Calculated properties

[r²SCAN] AlCuNi2 (space group I-4m2, no. 119): DOS within ~0.4 eV of E_F = 0.664 states/eV per atom
[PET-OMat-S (machine-learned potential)] AlPt3Y2Si4 (space group P-4m2, no. 115), neutral N interstitial defect, supercell size: 30 atoms, reference: pure elements: E_form = 0.20 eV
[LDA (VWN)] SiSe2 (silicon diselenide) (space group P-4m2, no. 115), ultrathin sheet, 1 ML: average electron effective mass = 0.24 m0
[HSE12] VKSe2 (space group P63/mmc, no. 194), (11-20) face, 3.5 Å thick: total magnetic moment per atom = 0.50 μB per atom
[HSE] TiMnRhGe (space group F-43m), (110) surface, 10.5 Å film (remark: doubtful): total magnetic moment per atom = 0.30 μB per atom
[GGA-PBEsol] PdTe2 (space group P-3m1), Hf substituting for Pd, 1 in 9: a = 4.007 Å, lattice parameter c = 5.273 Å, mean dopant-site bond length (CN = 6) = 2.803 Å, atomic volume change ΔΩ/Ω_0 = 2.759 %
[TM] Au2YMg (space group P4/mmm, no. 123), neutral Au monovacancy, calculated in a cell of 32 atoms: DOS within ~0.4 eV of E_F = 0.547 states/eV per atom
[PET-OMAD-S (machine-learned potential)] W6Ta (space group I4/mmm, no. 139): volume per atom = 15.9 A^3/atom
[PET-OMat-S (machine-learned potential)] Sn3Sc10Sb3 (space group P-62m, no. 189), neutral Sc-on-Sn antisite defect, supercell size: 32 atoms, reference: pure elements: E_form = 2.98 eV
[rVV10] CoTeBr (space group C2/m, no. 12): bulk modulus B = 37 GPa
[r²SCAN] CrLi2O2F (space group P-3m1, no. 164), Hg incorporated on the Li sublattice, 1 in every 8 substituted (remark: not the ground state): total magnetization of the cell = 13 μ_B, highest spin moment of any atom = 2.615 μ_B
[HSEsol+SOC] IrLiRb2H6 (space group P-3m1, no. 164), (11-20) face, 11.8 Å thick: E_vac − E_VBM = 4.60 eV
[r2SCAN+rVV10] AgSeO3 (space group P21/m, no. 11), ultrathin sheet, number of layers: 2: vacuum work function = 5.95 eV
[r²SCAN] Ge3Si4C3 (space group Cm, no. 8): theoretical density = 4.258 g/cm³, average nearest-neighbor distance = 2.014 Å, a = 18.37 Å, lattice constant b = 3.350 Å, lattice parameter c = 4.805 Å, lattice parameter β (conventional cell) = 105.0 °
[r²SCAN] Sc3CP (space group Cmcm, no. 63), F incorporated on the C sublattice, 1 in every 6 substituted: substitution energy E_sub = -3.71 eV
[vdW-DF3-opt2] CrB-type SrGe (space group Cmcm), (001) surface, 6.2 Å film: DOS within ~0.2 eV of E_F = 1.092 states/eV per atom